Compound & Space group & Case & Method & Remark & Volume [Å³/atom] \\
\hline
Cu₂UP₂ & P3̄m1 & - & GGA-PBEsol & - & 16.2 \\
Ta3Cu2 & I4/mmm & - & MACE-MPA-0 (machine-learned potential) & - & 15.9 \\
MnZrGe & I4/mmm & +0.75% [001] uniaxial strain & SCAN & doubtful & 16.5 \\
NiCs₂Cl₅ & P4/mmm & - & HSE & - & 33.5 \\